GaPd4La2Ge3 in #115 by DFT-r2SCAN => bulk modulus 116 GPa
ScPt6Sn in P4/mmm by DFT-r2SCAN => magnetic moment 0.0 μB/atom
AlCu5Pd4 in #2 by DFT-r2SCAN => bulk modulus 171 GPa
LiY3Te4 in I4/mmm, (100) surface by DFT-PBEsol => surface energy 0.4 J/m2
AlBa5I4 in #87 by DFT-r2SCAN => calculated band gap 0.0 eV
Ca5Si7 in P-62m by vdW-DF-cx => formation energy -0.5 eV/atom
CdAg2GeTe2Se2 in #5 by DFT-HSE06 => calculated least direct gap 0.80 eV
InZnAg3 in #2 by DFT-r2SCAN => phonon-limited resistivity at 300 K along the best direction in r2SCAN 7.56 μΩ cm